First-principles data

DFT-r2SCAN run on TiNiSb (F-43m), (110) surface, 6.2 Å film finished: nearest-neighbor distance averaged over all atoms = 2.502 angstrom, slab thickness between the outermost nuclei = 4.499 angstrom, smallest interatomic separation = 2.420 angstrom
DFT-r2SCAN run on Bi2SO6 (C2/c), (0 0 1) facet, 15.6 Å film finished: ionization potential (IP) = 5.95 eV
DFT-r2SCAN run on Ag2Pd (Pnma) finished: DOS near E_F (about ±0.4 eV) = 0.315 states/eV per atom
DFT-HSE06 run on Ti3TaC4 (Cmmm), neutral native C interstitial, 32-atom cell finished: DOS near E_F (about ±0.4 eV) = 0.181 states/eV per atom
SCAN run on BaSrCdPBi (Cmc21), (1 1 0) facet, 13.3 Å film (remark: doubtful: it includes the strain energy of another functional's geometry) finished: surface energy per unit area = 0.71 J/m^2
DFT-r2SCAN run on Sc2S2Se (Immm) finished: unit-cell parameter a = 3.763 angstrom, unit-cell parameter b = 5.113 angstrom, unit cell dimension c = 11.86 angstrom
DFT-PBEsol run on AlZnLa (C2/m), (1 1 0) facet, 15.8 Å film finished: surface energy per unit area = 1.40 J/m^2
DFT-PBEsol run on ZnSiAs2 (Ama2) finished: heat of formation = -0.11 eV atom⁻¹ [observed: ZnSiAs2 (I-42d): formation enthalpy -92.9 kJ/mol]
DFT (LDA) run on TiHfSe2Te2 (Cm), 2D sheet, 1 layer finished: DOS near E_F (about ±0.2 eV) = 0.281 states/eV per atom
DFT-r2SCAN run on PtIrW2 (P4/mmm), (1 1 0) facet, 7.7 Å film finished: vacuum work function = 4.76 eV
optB86b-vdW run on GaInPt4Y2 (P-3m1), (10-10) facet, 11.5 Å film finished: DOS near E_F (about ±0.2 eV) = 0.516 states/eV per atom
DFT-r2SCAN run on BiAu2Mg (P4/mmm), (1 1 0) facet, 7.3 Å film finished: surface energy per unit area = 0.57 J/m^2